Calculated properties

According to r2SCAN meta-GGA, Fe1 O4 Rb2 Tl1 in No. 82 (remark: not the ground state) has a harmonic mean of the directional hole effective masses of 0.726 m_0, a VRH shear modulus G of 11.69 GPa, a modulus of elasticity (Hill average) of 32.50 GPa, a C11 of 108.4 GPa, a C12 of 38.20 GPa and a C13 of 40.77 GPa. At the r2SCAN meta-GGA level, N substituting for Se (site 2 of 3) in As1 Se5 Y6 in No. 12 (substituted fraction x = 1/15) shows an a of 7.015 Å, a b lattice parameter of 12.15 Å, a c lattice constant of 7.056 Å, an average distance from the dopant site to its 6 nearest neighbors of 2.490 Å and a volume change per atom of -1.863 %. At the DFT-LDA level, a (10$\bar{1}$1) slab of AlB2-type magnesium diboride in No. 191 (film 8.5 angstroms in thickness) (remark: doubtful: it includes the strain energy of another functional's geometry) shows a surface energy γ of 2.26 J m⁻². According to GGA-PBEsol, Sb substituting for Sn in Co2 Mg1 Sn1 in No. 123 (substituted fraction x = 1/8) has a ΔE$_{sub}$ of 0.01 eV. According to SG4, Bi substituting for Te (4-fold site) in Ge1 Sc4 Te4 in No. 12 (substituted fraction x = 1/24) (remark: doubtful: it includes the strain energy of another functional's geometry) has a ΔE$_{sub}$ of 1.83 eV. At the r2SCAN meta-GGA level, Ir7NiSnGe3 in Cm shows a mass density of 16.50 g/cc, an average distance from each atom to its closest neighbor of 2.524 Å, an a of 12.35 Å, a b lattice parameter of 3.863 Å, a c lattice constant of 8.584 Å and a conventional-cell β of 121.1 deg. According to r2SCAN meta-GGA, a (11$\bar{2}$0) slab of Hf3 P4 Ti1 in No. 156 (film 7.2 angstroms in thickness) has an average DOS within approximately ±0.2 eV of the Fermi level of 0.560 states/eV per atom. According to PBEsol+DMFT, Zn substituting for Al in Al1 Mo1 V4 in No. 123 (substituted fraction x = 1/4) has a max. long-lived d moment (PM state) of 0.278 μB and a largest equal-time local magnetic moment of any d shell of 1.964 μB. According to AM05, a neutral vacancy on the N sublattice (site 1 of 3) in Al1 As1 B3 N3 in No. 6 (simulation box of 32 atoms) has an average DOS within approximately ±0.4 eV of the Fermi level of 0.129 states/eV per atom. According to GGA-PBEsol, Bi substituting for Si (5-fold site) in Ca1 Cu4 Si3 in No. 123 (substituted fraction x = 1/12) has an average DOS within approximately ±0.4 eV of the Fermi level of 0.342 states/eV per atom. According to r2SCAN meta-GGA, Mn substituting for Cr (site 3 of 4) in Cr3 Se5 Tl1 in No. 2 (substituted fraction x = 1/12) has an average DOS within approximately ±0.4 eV of the Fermi level of 0.162 states/eV per atom, a degree of spin polarisation around E$_{F}$ of 93.72 %, a total spin magnetic moment of the cell of 37 μB and a maximum atom-resolved spin moment of 3.915 μB. At the HSE06 hybrid DFT level, Be1 Mg1 P4 Si2 in No. 82 shows a theoretical largest spacing between adjacent energy levels near the Fermi level of 1.994 eV and a theoretical occupied-unoccupied gap of 1.994 eV.